Within HSE06 on r²SCAN geometries, Na_i at the mixed-type threading dislocation (b = a+c) in zinc oxide in P63mc (b = 1/3⟨11-23⟩, line direction [0001], slip plane (1-100), lowest-energy core found, one defect every 10.4 Å along the line) (remark: the same calculation in r2SCAN missed its lab check in Si; may not be converged with the cell's size) is found to have a binding energy to the dislocation (positive if they attract, Fermi level 0.14 eV above the valence band) of 1.44 eV and a binding energy to the dislocation (positive if they attract, Fermi level 2.45 eV above the valence band) of 1.44 eV.

Within r²SCAN+rVV10, Ru(EtCp)2 adsorbed on Ge(100)-(2×1), with one OH and one H on each dimer, and every OH on the same side of the row (coverage 0.78 per nm², intact) is found to have a shortest nonbonded distance from adsorbate Ru to surface H of 2.63 Å and a largest change in Ru-C bond length on adsorption of 0.021 Å.

A Zn atom (neighbours O at 1.95, 1.97 and 1.97 Å; nearest metal Zn at 2.72 Å; 2.11 Å from the defect) at an O vacancy (charge +1; the missing O was bonded to 4 Zn; nearest metals Zn at 1.8 Å, Zn at 2.1 Å, Zn at 3.1 Å, Zn at 3.2 Å and In at 3.4 Å) in a-In–Ga–Zn–O with cation ratio In:Ga:Zn = 1:1:4 was studied in r²SCAN (remark: not checked against measurements; a learned potential made the glass; it may ionize in a larger cell; the isotropic part lacks core polarization; this form is never the stable one in HSE06), where its isotropic ⁶⁷Zn hyperfine coupling equals 245 MHz, its principal ⁶⁷Zn hyperfine value (smallest in size) equals 235 MHz, its principal ⁶⁷Zn hyperfine value (middle in size) equals 236 MHz and its principal ⁶⁷Zn hyperfine value (largest in size) equals 263 MHz.

Within PBEsol ΔSCF on r²SCAN+rVV10 geometries, an N atom (bonded to H, C and Si) of intact adsorbed SiH2(NHtBu)2 on clean Si(100)-p(2×2) with buckled dimers (surface coverage 0.42 nm⁻²) (remark: its lab check passed, but had no case like this; at best metastable, as a reacted form is lower) is found to have a core-level N 1s binding energy (from the vacuum level of the adsorbate-free surface, calibrated to one measured line) of 403.42 eV.

An In atom (bonded to 6 O; 2.99 Å from the defect) at interstitial H (charge -1; as a hydroxyl; nearest metals Ga at 2.4 Å, Ga at 2.4 Å, In at 3.0 Å, In at 3.0 Å and Zn at 3.3 Å) in a-In–Ga–Zn–O with cation ratio In:Ga:Zn = 3:1:1 was studied in r²SCAN (remark: such values missed their lab check, which had only other elements; a learned potential made the glass; metals trap two of the electrons, and in HSE06 such forms are almost never as stable as charge +1; includes a lasting rearrangement of the glass), where its quadrupole coupling C_Q of ¹¹⁵In equals -159 MHz and its field-gradient asymmetry η equals 0.78.

Within HSE06 on r²SCAN geometries, a Zn atom (bonded to 4 O; 2.37 Å from the defect) at interstitial H (charge +1; as a hydroxyl; nearest metals Zn at 2.4 Å, Zn at 2.4 Å, Zn at 2.4 Å, Zn at 2.7 Å and Ga at 2.7 Å) in amorphous Ga-Zn oxide (Ga:Zn = 1:1) (remark: such values missed their lab check; a learned potential made the glass) is found to have a quadrupole coupling C_Q of ⁶⁷Zn of -29.9 MHz.

The recoil ejection of Al from the surface of aluminum (111) (clean starting surface, added fluorine coverage 29.0 nm⁻²) (kick along the outward normal to the Al atom, which has 6 Al-F and 3 Al-Al bonds to the surface and lies 0.98 Å below the highest atom, 0.83 nm² cell at 0 K, one trajectory after a recoil of 22.91 eV) was studied in r²SCAN molecular dynamics, where its gain in potential energy (at 4.28 fs) equals 2.40 eV, its gain in potential energy (at 8.94 fs) equals 4.92 eV, its gain in potential energy (at 13.04 fs) equals 4.54 eV, its gain in potential energy (at 18.05 fs) equals 5.74 eV, its gain in potential energy (at 22.48 fs) equals 8.19 eV and its gain in potential energy (at 28.44 fs) equals 10.77 eV.

Within r²SCAN, a Ga atom (bonded to 4 O; 3.80 Å from the defect) at an O vacancy (charge 0; the missing O was bonded to 1 Ga and 3 Zn; nearest metals Ga at 1.6 Å, Zn at 1.7 Å, Zn at 2.6 Å, Zn at 2.8 Å and Ga at 3.2 Å) in amorphous Ga-Zn oxide (Ga:Zn = 1:5) (remark: such values missed their lab check; a learned potential made the glass) is found to have a quadrupole coupling C_Q of ⁷¹Ga of -8.6 MHz and a field-gradient asymmetry η of 0.70.